Calculated properties

Calculations on Ag2MnOF4 (space group Cmcm) with r²SCAN yield a net spin moment of 0.4 μ_B/atom. With GGA-PBEsol, we obtain for KTiS2 (space group R-3m, No. 166) (biaxial ε∥ = +3%, (11-20) plane) a net spin moment of 0.2 μ_B/atom. Calculations on FePtNi2 (space group Pmmm, No. 47) (biaxial ε∥ = -1.2%, (001) plane) with AM05 yield a net spin moment of 1.1 μ_B/atom. Calculations on ReNiGe (space group F-43m, No. 216) with GGA-PBE yield a net spin moment of 0.4 μ_B/atom.